First-principles data

Compound  Symmetry  System  Method  Remark  Result  lab value
ZrTaN₂  P6̄m2  -2.25% [112̄0] uniaxial strain  PET-MAD-S 1.6 (machine-learned potential)  -  min. optical phonon freq. at Γ (imag. as negative) 155.1 cm^-1  -
Al4P3As  R3m  -3% uniaxial strain along [1-100]  PBE  -  m_h* (harmonic average over directions) 0.335 mₑ; energy difference ΔE with respect to the unstrained lattice 7.361 meV/atom; uniaxial normal stress (compression negative) -3.566 GPa  -
NiAs-type CrTe  -  -  LDA  not the ground state  density of states N(E) averaged over approximately E_F ± 0.2 eV 1.332 states/eV per atom; maximum atom-resolved spin moment 3.188 Bohr magnetons  ordered moment 2.45 μB (NiAs type, for Cr)
RuNiCu₂Al₄  Pmmm  -  PBE  -  density of states N(E) averaged over approximately E_F ± 0.2 eV 0.352 states/eV per atom  -